DFT results

r²SCAN predicts that O-vacancy defect near the interface between HfO2 and GaN(0001) (0.8 Å into the amorphous HfO2 from interface 1, the Ga face, (0001), of GaN against HfO2, total charge +1, reaction: H in the O vacancy → the vacancy + H on a nearby anion) (remark: one path at one site in one model; the products have a lower arrangement; only H's modes are counted; not checked against measurements) has a zero-point energy correction to the forward activation energy, with hydrogen of -0.049 eV, a ΔZPE of the forward barrier for D of -0.034 eV, a ΔE_ZPE,rev (H) of -0.153 eV, a zero-point energy correction to the reverse barrier for deuterium of -0.108 eV, a zero-point energy correction to the reaction energy, with hydrogen of 0.105 eV and a ZPE correction to the reaction energy (D) of 0.074 eV. LAK on r2SCAN geometries predicts that an O atom (bonded to 2 In and 1 Zn; 2.76 Å from the defect) at an O vacancy with one H 2.1 Å away (charge -1; as H on metal; the missing O was bonded to 3 In and 1 Zn; the metals nearest to the vacant site are Zn at 1.7 Å, In at 1.7 Å, In at 2.1 Å, In at 2.6 Å and Zn at 3.6 Å) in In-Ga-Zn oxide (amorphous, 2:1:2 metal atomic ratio) (remark: such values missed their lab check; a learned potential made the glass; it may ionize in a larger cell; metals trap two of the electrons, and in HSE06 such forms are almost never as stable as charge +1) has a ¹⁷O quadrupole coupling C_Q (eQV_zz/h) of 4.83 MHz. DD-PBE0 on HSE06 geometries gives the iron-sulfur pair (Fe_Ga–S_N) in GaN (charge 0, spin 2, about Cs symmetry, nucleus: Ga with 4 N at 1.95 to 1.96 Å, 4.76 Å from the atom with the most spin) (remark: the isotropic part lacks core polarization) a ⁶⁹Ga isotropic hyperfine coupling of 10.4 MHz and a Ga-69 dipolar hyperfine constant A_dip (A∥ = A_iso + 2A_dip) of 0.86 MHz. r2SCAN+rVV10 gives the reaction Si-O + CH3OH → Si-OCH3 + H-O of one molecule with one Si-O bond in amorphous phosphosilicate with a 1:8 phosphorus-to-silicon atom ratio (represented by Si32P4O74) (at one 1.63 Å bond picked for a low transition state, with the attacked Si bonded to 4 O, and the leaving O to 1 P and 1 Si at an angle of 155° to the bond, at the transition state) (remark: the glass is a bond-switching model) a QTAIM charge of the attacked Si center of 3.25 e, a Bader charge on the leaving O atom of -1.50 e, a Bader charge on the O atom of the molecule of -1.36 e and a QTAIM charge of the transferred H atom of 0.70 e. r2SCAN+rVV10//rev-vdW-DF2 predicts that IrCl on the Al/Ir-terminated (110) surface of IrAl at an initial I coverage of 4.9 atoms nm⁻² (periodic surface cell of 1.02 square nanometres) (remark: the same calculation in rev-vdW-DF2 missed its lab check on clean surfaces) has a formation energy referenced to solid Ir and gas-phase HCl and H2 of -0.03 eV and an adsorption energy penalty vs. the clean surface (positive = weaker binding) of -0.14 eV. rev-vdW-DF2 predicts that one Mo atom replacing one Al atom 2.9 Å under the Al-terminated (100) face of NiAl has a signed vertical distance of Mo above the clean slab's top atoms of -2.80 Å, an off-center displacement of Mo of 0.06 Å, a Mo–Ni nearest-neighbour distance of 2.54 Å, a Mo–Al nearest-neighbour distance of 2.83 Å, a Bader effective charge of Mo of 0.30 e and a maximum displacement of the host atoms of 0.10 Å. r2SCAN+rVV10//rev-vdW-DF2 gives the reaction Ru(CO)5* → Ru(CO)4* + CO* on Ru(0001) precovered with 7.5 CO per nm² (1.59 nm² cell) (remark: the same calculation in rev-vdW-DF2 missed its lab check on clean surfaces' barriers; the saddle has no imaginary mode on a rigid slab) a saddle-point energy with respect to the gaseous reactant of -3.77 eV and a ΔE_a,app (covered − clean), with gas-phase reference states of 1.46 eV. r2SCAN+rVV10//rev-vdW-DF2 gives the conversion of surface-bound BH3 to surface-bound BH2 and one H adatom on Mo(321) with acac preadsorbed at an areal density of 1.8 nm⁻² (1.67 nm² cell, acac: acetylacetonate) (remark: not checked against measurements; the layer has a lower arrangement that the search missed) a reaction energy at infinite separation of the adsorbed species of -0.84 eV. r2SCAN with HSE06 band edges gives substitutional potassium on the germanium site (K_Ge) in zinc-blende GeSi (remark: not converged with the cell's size) a (0/1-) thermodynamic transition level above the valence band edge of 0.74 eV and a (0/1-) thermodynamic transition level below the conduction band edge of 0.35 eV. r2SCAN+rVV10//rev-vdW-DF2 gives the dissociation of adsorbed Al(CH3)2F into adsorbed Al(CH3)2 and F on the Al/Ru-terminated RuAl(110) surface (remark: the same calculation in rev-vdW-DF2 missed its lab check; the slab's lower magnetic state isn't used) an E_a from the adsorbed reactant of 0.82 eV and a saddle-point energy with respect to the gaseous reactant of -1.26 eV. rev-vdW-DF2 gives the reaction Ni(CH2CHCH2)Cp(g) + 13 AlH(CH3)2(g) → NiAl3(s) + Al(CH2CHCH2)(CH3)2(g) + AlCp(g) + 8 Al(CH3)3(g) + 13/2 H2(g) (remark: this method missed its lab check, putting depositions too far uphill) a reaction energy (electronic) of -7.35 eV, a Gibbs free energy of reaction at 200 °C and 1 bar partial pressure of each gas of -7.26 eV, a Gibbs free energy of reaction at 300 °C and 1 bar partial pressure of each gas of -7.30 eV and a Gibbs free energy of reaction at 400 °C and 1 bar partial pressure of each gas of -7.34 eV. r2SCAN+rVV10 predicts that a C atom (in C2H3O; bonded to O and C, and to 3 Ta of the surface) of reacted acetic acid (split into C2H3O (on Ta), O (on Ta) and H (on Ta)) on bare θ-TaN(0001), ending in Ta (coverage 1.12 per nm²) (remark: the surface is metastable, as it has a lower form; other products may be lower) has a C–O bond length of 1.44 Å, a d(C–C) of 1.50 Å, a d_min(C_ads–Ta_surf) of 2.25 Å, a d_max(C–Ta) to the surface of 2.36 Å and a z − z(top heavy atom of the adsorbate-free surface) of 1.5 Å. r²SCAN predicts that a Zn atom (bonded to 4 O; 2.71 Å from the defect) (the lower in coupling of 2 such) at an O vacancy (charge +2; the missing O was bonded to 1 Ga and 2 Zn; nearest metals Ga at 2.4 Å, Zn at 2.7 Å, Zn at 2.7 Å, Zn at 2.7 Å and Zn at 2.8 Å) in amorphous oxide of Ga and Zn in the atomic ratio 1:5 (remark: such values missed their lab check; a learned potential made the glass; the sign means little, as η is near 1) has a nuclear quadrupole coupling constant C_Q of ⁶⁷Zn of 21.0 MHz and a η (EFG) of 0.91. LAK on r2SCAN geometries predicts that an O atom (bonded to 2 In and 1 Ga; 2.70 Å from the defect) at interstitial H (charge -1; as a hydroxyl; nearest metals In at 2.5 Å, In at 2.6 Å, In at 2.7 Å, In at 2.7 Å and In at 3.0 Å) in In-Ga-Zn oxide (amorphous, 10:1:1 metal atomic ratio) (remark: such values missed their lab check; a learned potential made the glass; it may ionize in a larger cell; metals trap two of the electrons, and in HSE06 such forms are almost never as stable as charge +1; includes a lasting rearrangement of the glass) has a ¹⁷O quadrupole coupling C_Q (eQV_zz/h) of -3.13 MHz. RPBE//r2SCAN+rVV10 predicts that the reaction H2O → OH* + H* (dissociative adsorption) on GaAs(110) surface without adsorbates (1.35 nm² simulation cell) (remark: not checked against measurements) has an adsorption energy before reaction (negative if bound) of -0.42 eV, an energy of the product relative to the separated reactants of 0.47 eV and a reaction energy relative to the separated reactants, product at the best site found of 0.00 eV. RPBE//rev-vdW-DF2 predicts that SiH3CH3_ad → CH3_ad + SiH3_ad on Cl-precovered NiSi2(111) (Si-term., 9.5 Cl_ad/nm²) (periodic surface cell of 1.15 square nanometres) (remark: the surface itself rearranges; the layer rearranges into a higher form than its reference, and a lower one may exist; the barrier may be too high, as the path starts above the reactants' lowest state) has a reverse activation energy relative to the separately adsorbed products of 1.77 eV. ωB97M-V//ωB97X-D3(BJ) predicts that the product complex of the gas-phase protolysis Rh(Me-amd)(CO)2 + N2H4 → Rh(NH2NH)(CO)2 + HMe-amd (singlet; HMe-amd: N,N'-dimethylacetamidine, Me-amd: N,N'-dimethylacetamidinate) (remark: not checked against measurements) has an enthalpy change from the free reactants at 298 K of -19.9 kJ/mol. PBEsol + non-self-consistent spin-orbit coupling on rescaled r2SCAN geometries predicts that a self-supporting film (orientation (100), thickness 0.69 nm) of NbAs (space group I41md) (4 atomic planes, ordered array of 2.4 O adatoms per nm² on the upper surface, at 300 K, current flow in the [010] direction) (remark: not checked against measurements; a slightly lower magnetic state may exist; for the clean film: a slightly lower magnetic state may exist) has a ballistic conductance relative to the clean film along the same crystal direction of 0.680. GGA-PBEsol predicts that the band of the wag of SH2 bonded to Zn (mixed with the rock of SH2 bonded to Zn; the higher in wavenumber of 2 such; one mode per cell) at the reacting site after the step S-H* + HfCl4 → S-HfCl3* + HCl on zinc-blende ZnS(110), with one H2S for each top Zn, a third of them split into SH and H (1.2 nm² cell) (remark: not checked against measurements; the product may have lower forms) has an I_IR per cell (E ⊥ surface) of 1.5 km/mol. TASK on r2SCAN+rVV10 geometries predicts that a zero-bias MIM junction of FE Hf0.5Zr0.5O2(001) (Pca2_1) with Mo(110) on both sides (8 cation planes thick, ordered alloy, bcc Mo strained to fit the film, abrupt single-domain model, polarization counted from cubic fluorite, with Mo in place of all the outermost cations and 1 O added for each outermost cation at its top interface, at the bottom electrode) (remark: the same calculation in r2SCAN+rVV10 missed its lab check; sensitive to spin; includes any change in the interface's bonding) has an electron barrier with polarization pointing away from the electrode minus that with it pointing toward the electrode of 0.26 eV. r²SCAN gives a Ga atom (bonded to 5 O; 2.08 Å from the defect) at an O vacancy (charge 0; the missing O was bonded to 2 In and 2 Ga; nearest metals In at 1.8 Å, Ga at 2.1 Å, Ga at 2.1 Å, In at 2.6 Å and Ga at 3.3 Å) in amorphous oxide of In and Ga in the atomic ratio 1:2 (remark: such values missed their lab check; a learned potential made the glass) a C_Q(⁷¹Ga) of 30.3 MHz and a η (EFG) of 0.38. PBEsol ΔSCF on r2SCAN+rVV10 geometries predicts that an F atom (bonded to Mo; one of 6 alike) of intact adsorbed MoF6 on TMS-silylated amorphous SiO2 with 2.1 O-SiMe3 and 2.1 OH per nm² (surface coverage 0.69 nm⁻²) (remark: not checked against measurements; one small patch, and a learned potential made the glass; the surface is metastable, as it has a lower form; at best metastable, as a reacted form is lower; less sure, as electrons probably drifted into a level that the hole pulls down) has a F 1s BE shift (reference: F attached to Mo in MoF6 vapor) of -2.30 eV. GGA-PBEsol gives Cl migration by the interstitial mechanism in ZrSiO4 (space group I41/amd) (path: the lowest for long-range travel along one line, charge +1) (remark: not checked against measurements) a migration barrier of 0.33 eV. r²SCAN predicts that a silicon vacancy (V_Si) in the vicinity of the Si(001)-Si4O5N2 interface (depth 5.1 Å in Si (interface 1), site coordinated by 4 Si) (remark: one site in one model; one charge is only metastable; the same calculation in HSE06 missed its lab check) has a -1/-2 CTL with respect to the VBM of Si of 1.02 eV.